Computed values

Formula	Space group	System	Method	Remark	Result
monoclinic titanium zinc antimonide Ti10ZnSb5	C2	neutral titanium-on-antimony antisite defect (TiSb) (next to 10 Ti), simulation box of 32 atoms	PBEsol	doubtful: the average over energy may be far from the value at the Fermi level itself, and can even change the other way	density of states within about 0.4 eV of the Fermi level 0.977 states/eV per atom
fcc Cu	-	substitutional indium atom (InCu), site fraction 1/27	HSE06	-	density of states within about 0.4 eV of the Fermi level 0.207 states/eV per atom
monoclinic Cu-Ni-Pd compound Cu2Ni4Pd	Cm	-	PBEsol	doubtful: two programs disagree under PBEsol	density of states within about 0.4 eV of the Fermi level 1.374 states/eV per atom
trigonal titanium lead oxide Ti6Pb2O	P-3m1	manganese incorporated on the lead sublattice (MnPb), site fraction 1/6	BLYP	-	density of states within about 0.4 eV of the Fermi level 1.103 states/eV per atom; spin polarisation near the Fermi level 4.69 %; net spin moment of the cell 2.898 μB; largest spin moment on one atom 2.793 μB
trigonal palladium tin selenide Pd2SnSe3	P-3	neutral helium in an interstitial position (He_i), simulation box of 36 atoms	r²SCAN+D3(BJ)-ATM	-	density of states within about 0.4 eV of the Fermi level 0.472 states/eV per atom
L12 TiAl3	Pm-3m	Ag substituting for Ti, 1 in 8	LDA	-	density of states within about 0.4 eV of the Fermi level 0.505 states/eV per atom
hexagonal gadolinium antimonide Gd5Sb3	P6_3/mcm	neutral antimony self-interstitial (Sb_i), simulation box of 32 atoms	r2SCAN	-	density of states within about 0.4 eV of the Fermi level 0.535 states/eV per atom; spin polarisation near the Fermi level 0.84 %; largest spin moment on one atom 7.750 μB
tetragonal silver copper iodide AgCu2I4	I-4	neutral vacant silver site (VAg), simulation box of 35 atoms	r2SCAN	-	density of states within about 0.4 eV of the Fermi level 0.864 states/eV per atom
trigonal gold indium antimonide Au4In3Sb3	P3m1	neutral vacant gold site (VAu) (site 1 of 4), simulation box of 30 atoms	r²SCAN-L	-	density of states within about 0.4 eV of the Fermi level 0.384 states/eV per atom
hexagonal Fe6Ge2P	P-62m	neutral vacant iron site (VFe) (13-fold site), simulation box of 27 atoms	HISS	-	density of states within about 0.4 eV of the Fermi level 0.280 states/eV per atom; spin polarisation near the Fermi level -1.76 %; net spin moment of the cell 42.77 μB; largest spin moment on one atom 3.058 μB
tetragonal lanthanum zinc aluminum silicide LaZnAl2Si	I4mm	neutral silicon-on-zinc antisite defect (SiZn), simulation box of 25 atoms	r2SCAN	-	density of states within about 0.4 eV of the Fermi level 0.393 states/eV per atom
tetragonal gold indium tin antimonide Au4In2SnSb	I4/mmm	-	SOGGA	-	density of states within about 0.4 eV of the Fermi level 0.407 states/eV per atom
MAX-phase Nb2GaC	-	tin incorporated on the gallium sublattice (SnGa), site fraction 1/8	PBEsol	-	density of states within about 0.4 eV of the Fermi level 0.411 states/eV per atom
Ca4Ir	I41/amd	-	SG4	-	density of states within about 0.4 eV of the Fermi level 0.603 states/eV per atom
trigonal platinum titanium niobium sulfide PtTiNb2S8	P3m1	-	rev-vdW-DF2	-	density of states within about 0.4 eV of the Fermi level 0.376 states/eV per atom
cubic Ta-Pd compound Ta3Pd	Pm-3n	neutral vacant tantalum site (VTa), simulation box of 32 atoms	r²SCAN+SOC	-	density of states within about 0.4 eV of the Fermi level 0.812 states/eV per atom
rhombohedral Ba-Zn-Al compound BaZn2Al	R-3m	neutral zinc-on-aluminum antisite defect (ZnAl), simulation box of 32 atoms	r2SCAN	-	density of states within about 0.4 eV of the Fermi level 0.596 states/eV per atom
trigonal Ta2MoSe4Te2	P3m1	neutral tantalum-on-molybdenum antisite defect (TaMo), simulation box of 36 atoms	rev-vdW-DF2	doubtful: the cells may differ in a second way, such as a distortion that only some of them made, so their differences needn't come from the stated change	density of states within about 0.4 eV of the Fermi level 0.579 states/eV per atom
cubic Mg-Hf-Pd compound MgHfPd2	Fm-3m	-	HSE06	-	density of states within about 0.4 eV of the Fermi level 0.495 states/eV per atom
hexagonal scandium gallium nitride Sc4GaN3	P6_3/mmc	-	r²SCAN+SOC	-	density of states within about 0.4 eV of the Fermi level 0.214 states/eV per atom
tetragonal hafnium molybdenum nitride HfMoN	P4/nmm	-	r2SCAN	-	density of states within about 0.4 eV of the Fermi level 0.379 states/eV per atom
monoclinic Pd-Ag-Al compound Pd3Ag2Al	C2/m	neutral vacant palladium site (VPd) (13-fold site), simulation box of 36 atoms	r2SCAN	-	density of states within about 0.4 eV of the Fermi level 0.262 states/eV per atom
NbS	P-3m1	Pd substituting for Nb, 1 in 18	vdW-DF-C09	-	density of states within about 0.4 eV of the Fermi level 0.567 states/eV per atom
cubic Pt-Cu compound Pt7Cu	Fm-3m	tin incorporated on the copper sublattice (SnCu), 25% Sn doping	r²SCAN+rVV10	doubtful	density of states within about 0.4 eV of the Fermi level 1.044 states/eV per atom
B2 VRu	Pm-3m	Si substituting for V, 1 in 16	HSE06	-	density of states within about 0.4 eV of the Fermi level 0.932 states/eV per atom
tetragonal strontium ruthenium iron oxide Sr4RuFe3O12	P4/mmm	neutral vacant iron site (VFe) (site 1 of 3), simulation box of 40 atoms	PBEsol	doubtful: the cells may be in different spin or electronic states, so their differences needn't come from the stated change	density of states within about 0.4 eV of the Fermi level 0.360 states/eV per atom; spin polarisation near the Fermi level 29.74 %; net spin moment of the cell 20.45 μB
monoclinic Mg-Y-Ag compound MgYAg6	C2/m	neutral vacant yttrium site (VY), simulation box of 32 atoms	LDA	-	density of states within about 0.4 eV of the Fermi level 0.396 states/eV per atom
InBi	P2/m	-	PBEsol	-	density of states within about 0.4 eV of the Fermi level 0.501 states/eV per atom
RuCu3Al8	C222	neutral Cu vacancy (site 3 of 3), 36-atom cell	optB88-vdW	-	density of states within about 0.4 eV of the Fermi level 0.418 states/eV per atom
Cr3Si-type Nb3Al	-	gallium incorporated on the aluminum sublattice (GaAl), 25% Ga doping	optB88-vdW	doubtful: the cells may differ in a second way, such as a distortion that only some of them made, so their differences needn't come from the stated change	density of states within about 0.4 eV of the Fermi level 1.260 states/eV per atom
Ta5NbRh2	P-4m2	neutral Ta vacancy (site 2 of 2), 32-atom cell	HSE06	-	density of states within about 0.4 eV of the Fermi level 0.526 states/eV per atom
rhombohedral bismuth arsenide BiAs3	R-3m	-	MN12-SX	-	density of states within about 0.4 eV of the Fermi level 0.121 states/eV per atom